Computed values

Task: estimate the r2SCAN+rVV10 result for the reaction O-H* + Hf(NMe2)4 → O-Hf(NMe2)3* + HNMe2 (Hf(NMe2)4 = tetrakis(dimethylamido)hafnium) at a full inhibitor layer of phenylphosphonic acid (bound by PhPO3H2 + OH* → PC6H5O3* + H* + H2O; 3.3 per nm²) on OH-terminated amorphous HfO2 (6.7 OH nm⁻²) (1.19 nm² cell) (remark: one patch of a glass that a learned potential made).
Answer: reacting H-N distance at the transition state 1.35 Å, reacting Hf-O distance at the transition state 2.34 Å, reacting O-H distance at the transition state 1.16 Å and reacting Hf-N distance at the transition state 2.23 Å